First-principles data

formula  space group  system  method  remark  result
ordered In1.5Al0.5O3  P-6m2  -  vdW-DF3-opt2  doubtful  harmonic mean of the directional hole effective masses 4.702 m_e
Sr2CuGe2O7  P-421m  (1 0 0) facet, thickness t = 8.3 Å  PBEsol  -  γ_surf 1.47 J/m^2
PtNiCu2Al6 intermetallic  P3m1  neutral Al monovacancy (site 3 of 6), cell size N_atoms = 30  r2SCAN  -  electronic density of states near the Fermi level (within about 0.4 eV) 0.218 states/eV per atom
SrIrBN  P4/nmm  -  HSE06  doubtful: it includes the strain energy of another functional's geometry  heat of formation -0.76 eV/atom
CsAlSe2 (cesium aluminum selenide)  Ama2  (1 1 0) facet, thickness t = 11.0 Å  HSE06  -  average nearest-neighbour interatomic distance 2.635 Å; closest atom–atom distance 2.206 Å
C14 CeOs2  P63/mmc  -  HSE12s  -  electronic density of states near the Fermi level (within about 0.4 eV) 0.769 states/eV per atom
Ba3Ga2 intermetallic  C2/c  (1 1 0) facet, thickness t = 18.4 Å  HSE06  -  electronic density of states near the Fermi level (within about 0.2 eV) 0.587 states/eV per atom
YMo2W2Cu3O12  C2/m  -  PBEsol+DMFT  -  largest paramagnetic-state d-shell local moment at long times 2.498 μB; largest instantaneous d-shell magnetic moment 2.745 μB
La2ScPd4Sb3  C222  Y substituting for La, 1 in 6  r2SCAN  -  substitution energy E_sub 0.47 eV
ScTeSe4  C2/m  nanosheet, 3-layer stack  rVV10  doubtful: the cells may differ in a second way, such as a distortion that only some of them made, so their differences needn't come from the stated change  cleaving energy 0.39 J/m^2
MgCd3TeSe3  P1  -  HSE06  -  cell length a 4.394 Å; b lattice parameter 7.603 Å; lattice parameter c 8.400 Å; density 5.043 g/cm3; average nearest-neighbour interatomic distance 2.652 Å; average distance between Te and its 4 nearest neighbours 2.786 Å
YRh2Zn4 intermetallic  P42/mnm  (1 0 0) facet, thickness t = 3.7 Å  BEEF-vdW  doubtful  work function φ 4.19 eV